DFT results

Within r2SCAN, U2Co3Ge (P63/mmc) is found to have a CIE L* of 82, a colour parameter a* of 1, a b* (CIELAB color) of 3 and a C* (CIELAB color) of 3.

ScMg3Ag2 (P63/mmc) was studied in r2SCAN, where its CIE L* equals 77, its colour parameter a* equals 0.00, its b* (CIELAB color) equals -10 and its C* (CIELAB color) equals 10.

HfTa4Ir5 (P4/mmm) was studied in r2SCAN, where its CIE L* equals 75, its colour parameter a* equals -3, its b* (CIELAB color) equals -6 and its C* (CIELAB color) equals 6.

LaRhTe (P3m1) was studied in r2SCAN, where its CIE L* equals 71, its colour parameter a* equals 4, its b* (CIELAB color) equals 5 and its C* (CIELAB color) equals 7.

CaScHf2N4 (Imma) was studied in r2SCAN, where its CIE L* equals 35, its colour parameter a* equals -3, its b* (CIELAB color) equals -29 and its C* (CIELAB color) equals 29.

Ag2Al (P21/m) was studied in r2SCAN, where its CIE L* equals 86, its colour parameter a* equals 1, its b* (CIELAB color) equals 4 and its C* (CIELAB color) equals 4.

Within r2SCAN, LaNiAsO (P4/nmm) is found to have a CIE L* of 62, a colour parameter a* of 1, a b* (CIELAB color) of 0.00 and a C* (CIELAB color) of 1.

Ca4Ni3In16 (P4/mmm) was studied in r2SCAN, where its CIE L* equals 87, its colour parameter a* equals 1, its b* (CIELAB color) equals 1 and its C* (CIELAB color) equals 1.

Within r2SCAN, Zr2Ru5AlSi2 (P4/mbm) is found to have a CIE L* of 76, a colour parameter a* of 3, a b* (CIELAB color) of 0.00 and a C* (CIELAB color) of 3.

Within r2SCAN, CaCePt2As2 (P-3m1) is found to have a CIE L* of 71, a colour parameter a* of 0.00, a b* (CIELAB color) of 10 and a C* (CIELAB color) of 10.

MgPd4P2 (Cmmm) was studied in r2SCAN, where its CIE L* equals 76, its colour parameter a* equals 5, its b* (CIELAB color) equals 2 and its C* (CIELAB color) equals 5.

CaAu11In (C2/m) was studied in r2SCAN, where its CIE L* equals 86, its colour parameter a* equals 0.00, its b* (CIELAB color) equals 15 and its C* (CIELAB color) equals 15.

ScHfPt4Ga2 (P-6m2) was studied in r2SCAN, where its CIE L* equals 70, its colour parameter a* equals 7, its b* (CIELAB color) equals 1 and its C* (CIELAB color) equals 7.

Sc2AgGa2 (P4/mbm) was studied in r2SCAN, where its CIE L* equals 76, its colour parameter a* equals -4, its b* (CIELAB color) equals 3 and its C* (CIELAB color) equals 5.

Within r2SCAN, Sc3Ni8Sn (R3m) is found to have a CIE L* of 80, a colour parameter a* of 0.00, a b* (CIELAB color) of 1 and a C* (CIELAB color) of 1.

Within r2SCAN+rVV10, CaY3Te4 (Cmmm) is found to have a CIE L* of 41, a colour parameter a* of 23, a b* (CIELAB color) of -9 and a C* (CIELAB color) of 24.

Within r2SCAN+rVV10, Cu2Te2Se5 (C2/m) is found to have a CIE L* of 76, a colour parameter a* of 1, a b* (CIELAB color) of 2 and a C* (CIELAB color) of 2.

Within r2SCAN, Ca2RuGe2 (C2/m) is found to have a CIE L* of 71, a colour parameter a* of 2, a b* (CIELAB color) of -2 and a C* (CIELAB color) of 3.

MoBe22 (Fd-3m) was studied in r2SCAN, where its CIE L* equals 81, its colour parameter a* equals -2, its b* (CIELAB color) equals 8 and its C* (CIELAB color) equals 8.

MgRh (C2/m) was studied in r2SCAN, where its CIE L* equals 84, its colour parameter a* equals -3, its b* (CIELAB color) equals 3 and its C* (CIELAB color) equals 4.

Within r2SCAN, La2IrCu (Amm2) is found to have a CIE L* of 78, a colour parameter a* of 3, a b* (CIELAB color) of 2 and a C* (CIELAB color) of 3.

Sc5Al2Sb (I4/mcm) was studied in r2SCAN, where its CIE L* equals 74, its colour parameter a* equals 3, its b* (CIELAB color) equals 7 and its C* (CIELAB color) equals 7.

Ba2ScInO6 (Fm-3m) was studied in r2SCAN, where its CIE L* equals 33, its colour parameter a* equals 58, its b* (CIELAB color) equals 26 and its C* (CIELAB color) equals 63.

ordered SrMg0.5Zn1.5Au2 (P-4m2) was studied in r2SCAN, where its CIE L* equals 89, its colour parameter a* equals -2, its b* (CIELAB color) equals 3 and its C* (CIELAB color) equals 4.